Computed values

Ga2ScYN4 [P2/m, #10], neutral V_Y defect, 32-atom cell, μi = μi(pure element) / DFT-HSE06 (remark: doubtful: it includes the strain energy of another functional's geometry) / defect formation energy 8.97 eV
TaNbNi [Fddd], (100) surface, 3.8 Å film / SG4 / work function 4.29 eV
Ga3BNAs3 [Cm] / DFT-r2SCAN / density of states within about 0.2 eV of the Fermi level 0.055 states/eV per atom
Pd2ZrMg [P4/mmm, #123] / PET-OMAD-S (machine-learned potential) / energy of formation -0.69 eV per atom
mitrofanovite Pt3Te4 [R-3m, #166], Ir_Pt defect (next to 3 Pt and 3 Te), 1 out of 12 / HSE12s / density of states within about 0.4 eV of the Fermi level 0.291 states/eV per atom
ZrCuNaTe3 [Pnma, #62], (0 0 1) surface, slab thickness = 10.8 Å / DFT-HSE06 / mean distance to the nearest neighbour 2.765 Å / distance between the film's outermost nuclei 10.05 Å / shortest distance between two atoms 2.516 Å
Ru3TiSc2Si3 [Amm2, #38], (0 1 0) surface, slab thickness = 11.6 Å / HSE12 / work function 3.90 eV
ordered Zn4Al0.5Ga0.5 [C2/m, #12] / PET-OMAD-S (machine-learned potential) / elastic Debye temperature 195.3 K
Nb5HfC4 [C2/m, #12], (1 0 0) surface, slab thickness = 19.9 Å / DFT-HSE06 / density of states within about 0.2 eV of the Fermi level 0.348 states/eV per atom
CaMgIn [Pnma], (100) surface, 7.7 Å film / DFT (LDA) / density of states within about 0.2 eV of the Fermi level 0.630 states/eV per atom
HfScN [P3m1, #156] / optB88-vdW / density of states within about 0.4 eV of the Fermi level 0.723 states/eV per atom
Pd3Ca2Sb4 [I4/mmm, #139], neutral V_Ca defect (12-fold site), 36-atom simulation cell / DFT-r2SCAN / density of states within about 0.4 eV of the Fermi level 0.422 states/eV per atom
CoTeI [Pmmn, #59] / rVV10 / bulk modulus 33 GPa
ordered Mg0.75Zn0.25Te [Cm, #8] / TASK / mean electron mass 0.26 electron masses
Ca2PoTe [P4/mmm, #123] / DFT-r2SCAN / elastic Debye temperature 223.8 K
ordered Ga0.25Al0.75N [Cc, #9], neutral V_N defect (site 4 of 4), 32-atom cell, μi = μi(pure element) / PET-OMat-S (machine-learned potential) / defect formation energy 3.95 eV
CsYMnBr6 [P312], (11-20) surface, 7.0 Å film / HISS / ionization potential 8.10 eV
ScAsO3 [R3m, #160] / DFT-PBEsol / elastic constant C33 93.72 GPa / elastic constant C44 22.36 GPa / Poisson's ratio (Hill average) 0.346 / longitudinal speed of sound in a polycrystal 5.824 km/s / transverse speed of sound in a polycrystal 2.825 km/s / elastic Debye temperature 388.4 K
Pd3Ca2Sb [P63/mmc, #194], (10-10) surface, slab thickness = 4.8 Å / DFT-PBEsol / work function 3.14 eV
Co3Ti2Y [P4/mmm, #123], Hf_Ti defect, 1 out of 8 / SOGGA (remark: doubtful: it includes the strain energy of another functional's geometry) / substitution energy 0.94 eV
Sr2MnS2F2 [P-4m2], Fe substituting for Mn, 1 in 4 / DFT-PBEsol / net spin moment of the cell 1 μB / largest spin moment on one atom 3.757 μB
Ga3Ag3Ca [P21/m, #11], (0 1 0) surface, slab thickness = 8.7 Å / HSE12s / work function 3.83 eV
Sr2RhAgN [P4/mmm] / DFT (LDA) / volume 20.6 Å³ per atom
CaF2 [Fm-3m, #225], (3 1 1) surface, slab thickness = 6.5 Å / DFT (LDA) (remark: doubtful: it includes the strain energy of another functional's geometry) / surface energy 1.13 J/m² [experimental value: CaF2 (Fm-3m): surface energy = 0.45 J/m² (experimental)]